Computed values

According to r2SCAN molecular dynamics, one impact of a neutral 25 eV Ne atom on amorphous SiO2 surface with a free OH density of 1.4 nm⁻² (incident along the normal, aimed at a point 0.1 Å from the highest Si atom, on a line that passes 1.28 Å from O at the top and 1.96 Å from H 0.1 Å above the top, slab at 0 K, at the moment of the greatest force on the projectile) (remark: one trajectory, not a mean; a learned potential made the glass) has a force on the bombarding species of 41.4 eV/Å, a distance r from the incident particle to the nearest Si atom of 1.25 Å and a projectile depth below the topmost host atom (negative if above) of -0.16 Å.
At the r2SCAN+rVV10 level, the band of the bend of CH bonded to two C and two Ru (mixed with the bend of CH bonded to two C and Ru; the higher in wavenumber of 2 such; one mode per cell) at the reacting site after the step RuCp2 → Ru(C5H5)* + C5H5* on clean (0001) surface of ruthenium (1.0 nm² supercell) (remark: not checked against measurements; the product may have lower forms) shows an infrared intensity per cell for polarization perpendicular to the surface of 0.1 km/mol.
At the HSE06 ΔSCF level, a Si atom (bonded to 4 O at 1.62 to 1.63 Å; 4.4 Å from the defect's centre; 1.1 Å into the amorphous SiO2 from the Si/SiO2 interface at the channel's lower face) at interstitial H (charge -1; 0.6 Å into the amorphous SiO2 from the SiO2/HfO2 interface nearest the channel's lower face) in a stack of HfO2/SiO2 on Si(110) (remark: atoms' shifts narrowly missed their lab check; one small model of the interface; the frozen core made Si's shifts 12% too large in test molecules; includes this model's interface dipole) shows a Si 2p core-level shift relative to the mean binding energy inside defect-free Si of 3.12 eV.
According to G0W0@ωB97X-D3(BJ)//ωB97X-D3(BJ), gaseous Ru(dmpd)2 (name: bis(2,4-dimethylpentadienyl)ruthenium) (remark: not checked against measurements) has a BE of occupied level 13 (levels counted from the highest, degeneracies grouped) of 13.4 eV, a BE of occupied level 14 (levels counted from the highest, degeneracies grouped) of 13.8 eV, a BE of occupied level 15 (levels counted from the highest, degeneracies grouped) of 14.0 eV, a BE of occupied level 16 (levels counted from the highest, degeneracies grouped) of 14.4 eV, a BE of occupied level 17 (levels counted from the highest, degeneracies grouped) of 14.6 eV and a BE of occupied level 18 (levels counted from the highest, degeneracies grouped) of 14.9 eV.
According to PBEsol + non-self-consistent spin-orbit coupling on rescaled r2SCAN geometries, a free-standing 0.76 nm diameter [2-1-10] nanowire of Pd2Al3 [P-3m1] (12 atoms per repeat, as Al7Pd5, 300 K, current along the wire) (remark: not checked against measurements; partly reconstructed from the ideal cut) has a G_ball (ΔE_F = -0.2 eV) of 2.67 G₀, a G_ball (ΔE_F = -0.1 eV) of 2.30 G₀, a G_ball (ΔE_F = +0.1 eV) of 3.33 G₀ and a G_ball (ΔE_F = +0.2 eV) of 3.09 G₀.
At the BEEF-vdW on rev-vdW-DF2 geometries level, an ordered monolayer of the phosphonic acid C8H19O3P (R-PO(OH)2 → RPO3* + H2, R = octyl) on (111) face of bare iridium (remark: not checked against measurements; a thicker slab probably binds a little more strongly; a small difference, which magnifies errors) shows a ΔE per added molecule (3.93 → 4.49 molecules/nm², ΔE < 0 favorable) of -0.3 eV and a ΔE per added molecule (4.49 → 5.24 molecules/nm², ΔE < 0 favorable) of 0.0 eV.
At the LAK on r2SCAN geometries level, an O atom (bonded to 1 Ga and 2 Zn at 1.81 to 1.91 Å) in amorphous oxide of Ga and Zn in the atomic ratio 1:1 (pristine, quenched model 7) (remark: such values missed their lab check; a learned potential made the glass) shows a ¹⁷O quadrupolar coupling constant C_Q of 4.42 MHz.
At the r2SCAN+rVV10 level, ZrCl4 adsorbate on a GaAs(100)-(2×2) slab ending in As dimers that each hold one H atom (non-dissociative adsorption, θ = 0.78 nm⁻²) shows a deformation energy of the surface of 0.17 eV, a molecular deformation energy on adsorption of 0.79 eV, an interaction energy between the distorted adsorbate and distorted surface of -1.89 eV, a non-local van der Waals contribution to the adsorption energy of -0.45 eV, a change in zero-point energy upon adsorption of 0.01 eV and a harmonic wavenumber of the highest-frequency adsorbate mode of 405 cm^-1.
At the r2SCAN+rVV10 level, Si2Cl6 on the aminated (001) surface of monoclinic HfO2, carrying 3.8 bridging NH2 and 3.8 bridging OH groups per nm² (non-dissociative adsorption, θ = 0.95 nm⁻²) (remark: not checked against measurements; the surface is metastable, as it has a lower form) shows an E_ads (negative for stable adsorption) of -1.67 eV.
According to DFT (r2SCAN), interstitial F at the coincidence interface of tetragonal MoSi2(110) with TiN(001) (interfacial solute density of one atom per 1.06 nm², 6:12 surface cells in coincidence at 1.7°, TiN side strained by 2.7% and -3.8%) (remark: not checked against measurements; an idealized interface, with no sites tried inside the TiN) has an E_FS^seg, bulk MoSi2 interstitial site to TiN fracture surface (negative if bound) of -6.90 eV.
According to LDA on r2SCAN+rVV10 geometries, a shorted capacitor of polar (Pca21) Hf0.5Zr0.5O2 (001) between Ti-ended TiN(111) electrodes (8 cation planes thick, ordered alloy, rock-salt TiN strained to fit the film, abrupt single-domain model, polarization counted from cubic fluorite, with Sc in place of all the outermost cations and 1/2 O removed for each outermost cation at its top interface) (remark: not checked against measurements; a band edge may be pinned at the Fermi level; electrons in the film probably pin an interface's barrier; such voltages were far off in lab checks, mostly with the wrong sign) has a built-in potential at zero displacement field (top minus bottom electron barrier) of 0.69 V.
According to TASK, C_O with added H near the a-Al2O3/a-InGa3Zn2O8 interface (at a depth of 1.0 Å in amorphous InGa3Zn2O8 from interface 1) (remark: one site in one model; shallow levels aren't counted; the passivant doesn't stay bonded at the defect; includes a wider rearrangement of the stack; its depth differs with its charge) has a q(E_F = E_VBM), a-InGa3Zn2O8 of 7 e and a stable charge state with the Fermi level at the conduction band minimum of a-InGa3Zn2O8 of -1 e.
At the DFT (r2SCAN) level, an ordered substitutional alloy with Mn occupying 1/16 of the W sites in W (tungsten) [Im-3m, no. 229] (charge-neutral W15Mn cell with Pm-3m symmetry, uniaxial tensile loading along [100], all other stress components relaxed to zero) shows a bond length d of the most stretched W–W pair at a tensile strain of 12.5% of 3.584 Å, a bond length d of the most stretched W–W pair at a tensile strain of 15% of 3.654 Å, a bond length d of the most stretched W–W pair at a tensile strain of 17.5% of 3.716 Å and a bond length d of the most stretched W–W pair at a tensile strain of 20% of 3.760 Å.
According to PBEsol on r2SCAN geometries, vacancy-assisted Pt migration in cubic ZrC (zirconium carbide) [Fm-3m, no. 225] (on the Zr sublattice, in a pair with one Zr vacancy) (remark: not checked against measurements; a lower path may be missing; activation energies built on it missed their lab check) has a migration barrier in all three dimensions of 6.27 eV and a highest saddle-point energy for solute jumps, relative to the most stable solute–vacancy pair of 4.72 eV.
According to DFT-LDA, a parallel bilayer of CdI2-type ZnCl2 midway between AbC AbC and AbC BcA stacking (sites lettered from the bottom, anions in capitals) (remark: not checked against measurements) has a ΔE_stack vs. AbC AbC of 8.57 meV per unit cell and an interlayer distance between facing atomic planes of 3.082 Å.
At the optB88-vdW//rev-vdW-DF2 level, H adsorbed on the Si-terminated (112) surface of tetragonal WSi2 with 9.6 preadsorbed N atoms per nm² (1.24 nm² surface supercell) (remark: the same calculation in rev-vdW-DF2 missed its lab check on clean surfaces; the surface itself rearranges; the layer has a lower arrangement that the search missed; may include a further rebuilding of the surface) shows an E_form (ref. H2(g)) of -1.55 eV and a change in adsorbate binding energy from the clean surface (positive = weakened, negative = strengthened) of -0.97 eV.
At the r2SCAN+rVV10 level, a shorted capacitor of polar (Pca21) Hf0.5Zr0.5O2 (001) between Mo(110) electrodes (8 cation planes thick, ordered alloy, bcc Mo strained to fit the film, abrupt single-domain model, polarization counted from cubic fluorite, with W in place of the metal of the electrode's first plane at its top interface, polarized away from the top interface, at the interface that the polarization points toward) (remark: not checked against measurements) shows a surface density of contacts between the film's O and the electrode's Mo of 11.4 per nm², a minimum distance between O in the film and Mo in the electrode of 2.12 Å, a mean interfacial bond length between film O and electrode Mo of 2.18 Å, a surface density of contacts between the film's Hf and the electrode's Mo of 13.9 per nm², a minimum distance between Hf in the film and Mo in the electrode of 2.80 Å and a mean interfacial bond length between film Hf and electrode Mo of 3.26 Å.
According to PBE0-D3(BJ)//ωB97X-D3(BJ), the gas-phase dissociative ionization e⁻ + MnCp(CO)2(N2) → MnCp(CO)(N2) + CO⁺ + 2 e⁻ (remark: the double hybrid and the other functionals disagree; a ground state's spin is unsure) has a thermochemical threshold at 0 K of 15.71 eV.
According to LDA on r2SCAN+rVV10 geometries, the short-circuited TiN(111)/wz-Al0.67Sc0.33N(0001)/TiN(111) heterostructure with each electrode terminated by its Ti plane (8 cation planes thick, ordered alloy with zigzag chains of the rarer cation, rock-salt TiN strained to fit the film, single domain, with Mg in place of all the outermost cations at its top interface, at the top electrode) (remark: the same calculation in r2SCAN+rVV10 missed its lab check; the electrode is strained by up to 5.6%; an interface reacted; includes any change in the interface's bonding) has a change in electron Schottky barrier height on polarization reversal (P away from minus toward the electrode) of 0.47 eV.
At the CCSD(T) with measured sublimation enthalpies level, the reaction Ni(dmap)2(g) → Ni(s) + Hdmap(g) + CH3N(CH3)CH2C(CH3)O(g) (Hdmap: 1-dimethylamino-2-propanol, dmap: 1-dimethylamino-2-propoxide) shows a reaction enthalpy at 298 K of 0.69 eV.
According to optB88-vdW on rev-vdW-DF2 geometries, an ordered monolayer of the carboxylic acid C12H25NO2 (R-COOH → RCOO* + ½ H2, R = 11-aminoundecyl) on (111) face of bare rhodium (remark: this kind of calculation missed its lab check) has a surface density that minimises the energy per adsorbed molecule (4.02, 4.6 and 5.36 compared) of 4.02 molecules/nm².
At the DFT (r2SCAN) level, an O atom (bonded to 3 Ga; to 2 Ga and 1 Zn without the defect; 2.11 Å from the defect) at an O vacancy (charge +2; the missing O was bonded to 3 Ga; nearest metals Ga at 1.9 Å, Ga at 1.9 Å, Ga at 2.1 Å, Ga at 3.2 Å and Zn at 3.5 Å) in amorphous oxide of Ga and Zn in the atomic ratio 2:1 (remark: not checked against measurements; a learned potential made the glass; includes a lasting rearrangement of the glass; without the cell's charged background, about 0.2 eV higher per unit of positive charge; with the core hole its sign may differ) shows an O 1s binding energy shift without final-state effects, relative to the O average in the defect-free film of 0.84 eV and an O 1s BE shift (initial state only, same atom, defective minus pristine) of 0.72 eV.
At the hybrid DFT (HSE06) level, a Si vacancy near the SiO2/4H-SiC(11-20) interface (at a depth of 3.8 Å in the 4H-SiC from interface 1, site bound to 4 C) (remark: one site in one model; the defect moves or rebonds away from this site; this method missed its lab check; includes rebonding) shows a fixed-geometry 0 → -1 level above the valence-band edge of 4H-SiC of 3.12 eV, an E_rel (q: 0 → -1, after the vertical transition) of 0.95 eV, a fixed-geometry -1 → 0 level above the valence-band edge of 4H-SiC of 1.07 eV, an E_rel (q: -1 → 0, after the vertical transition) of 1.10 eV and a ΔQ between the relaxed geometries of charge states 0 and -1 of 9.6 amu^½ Å.
At the ωB97M-V/SMD//B3LYP-D4 level, the first intermediate in the aqueous cleavage of the Si-Sb bond of SiH2(OH)-SbH2 (a cluster model of antimony-doped silicon) by NH2O⁻ (3 further explicit waters, etchant at 1 mol/L, associative path; at this point: adduct) shows a Si(central)–Sb(leaving) Wiberg index of 0.47, an IAO net charge q(Si) of the central atom of 1.17 e and an IAO charge on the leaving Sb of -0.35 e.
According to DFT (r2SCAN), an O atom (bonded to 4 In and 1 Zn; to 3 In and 1 Zn without the defect; 3.46 Å from the defect) at an O vacancy holding one H (charge -1; as H on metal; the missing O was bonded to 2 In and 2 Zn; nearest metals In at 1.4 Å, In at 2.3 Å, Zn at 2.4 Å, Zn at 3.1 Å and Zn at 3.1 Å) in amorphous indium gallium zinc oxide with an atomic ratio of In:Ga:Zn = 2:1:3 (remark: not checked against measurements; a learned potential made the glass; it may ionize in a larger cell; metals trap two of the electrons, and in HSE06 such forms are almost never as stable as charge +1; without the cell's charged background, about 0.2 eV higher per unit of positive charge; with the core hole its sign may differ) has an O 1s binding energy shift without final-state effects, relative to the O average in the defect-free film of -0.25 eV and an O 1s BE shift (initial state only, same atom, defective minus pristine) of -0.19 eV.
At the BEEF-vdW on rev-vdW-DF2 geometries level, an ordered monolayer of the sulfonic acid C10H5F17O3S (R-SO3H → RSO3* + H*, R = 1H,1H,2H,2H-perfluorodecyl, H* on a surface anion) on bare β-Ga2O3(010) (1.46 molecules per nm², 1 per cell) (remark: not checked against measurements; the uncoated surface has a lower, rebuilt form) shows an average reaction energy per adsorbate (uncoated surface and gas as reference, negative = favourable) of -3.78 eV.
According to RPBE, Cl diffusion along the Σ3 (110) twist grain boundary in bcc Mo (remark: the same calculation in r2SCAN missed its lab check) has a ΔE_seg (reference: most stable solute site in bulk Mo, negative = segregation favored) of -0.53 eV.
According to DFT (PBEsol), migration of the In_Co–V_Co pair in hcp cobalt [P6_3/mmc, no. 194] (path: the lowest for long-range travel) (remark: a rival form or path lies close; the same calculation in RPBE missed its lab check) has a lowest eigenvalue of the saddle-point elastic dipole tensor relative to the orientation-averaged ground state (positive for lattice expansion) of -2.7 eV, a middle principal value of the elastic dipole difference between the transition state and the orientational average of the ground state, positive for expansion of 4.0 eV and a ΔP_max, largest principal elastic dipole of the transition state after subtracting the orientation-averaged ground-state dipole (positive for dilatation of the crystal) of 6.6 eV.
According to DFT (r2SCAN), an O atom (bonded to 1 In and 3 Zn; 3.00 Å from the defect) at an O vacancy holding one H (charge +1; as H on metal; the missing O was bonded to 4 Zn; nearest metals Zn at 1.9 Å, Zn at 1.9 Å, Zn at 2.0 Å, Zn at 2.5 Å and Zn at 3.5 Å) in amorphous oxide of In and Zn in the atomic ratio 1:2 (remark: such values missed their lab check; a learned potential made the glass; the sign means little, as η is near 1) has a ¹⁷O quadrupolar coupling constant C_Q of -1.21 MHz and a quadrupolar asymmetry parameter η_Q of 0.97.
At the PBEsol on r2SCAN geometries level, one impact of a neutral 15 eV Ar atom on rearranged form of bare β-Si3N4(0001) (incident along the normal, on a line that passes 1.78 Å from N 0.8 Å below the top and 0.46 Å from Si 1.9 Å below the top, slab at 0 K, at the moment of the greatest force on the projectile) (remark: not checked against measurements; one trajectory, not a mean) shows a potential energy referenced to the undisturbed surface and a distant projectile of 8.76 eV.
At the r2SCAN+rVV10 level, F on As's site in free-standing monolayer arsenene (buckled honeycomb) (remark: the same atoms are lower as another defect; such values missed their lab check) shows an acceptor ionization energy (0/-) of 1.59 eV, a trap depth E_c − E_t (0/-) of 0.33 eV and a CTL (0/-1) w.r.t. vacuum of -4.08 eV.
According to HSE06 ΔSCF on r2SCAN geometries, N-site C adjacent to N-site S in zinc-blende boron nitride (charge 0, atom: C with 4 B at 1.54 to 1.56 Å, part of the defect) (remark: such values missed their lab check) has a ΔE_B(C 1s) relative to C_N (q = -1) of 0.92 eV.